Simulation summary

At the vdW-DF2 level, substitutional Cl on the S site (site 2 of 3) in Pb7S3Se4 (#8) (1 in 9) shows a theoretical width of the largest electronic gap close to EF of 0.445 eV and a theoretical energy gap between occupied and unoccupied states of 0.000 eV.

At the DFT-LDA level, Sr substituting for Cs in CsRbTl2I4 (P2/m) (1 in 4) shows a theoretical width of the largest electronic gap close to EF of 2.551 eV and a theoretical energy gap between occupied and unoccupied states of 0.000 eV.

According to DFT (PBEsol), the (110) surface of CrGeO4 (I41md) (4.4 Å film) has an E_vac − E_CBM of 6.29 eV.

At the SevenNet-l3i5+D3(BJ) (machine-learned potential) level, Cd8O2Se5S (#1) shows a shear sound speed (polycrystalline) of 1.442 km s⁻¹ and a Debye characteristic temperature from elastic data of 167.1 K.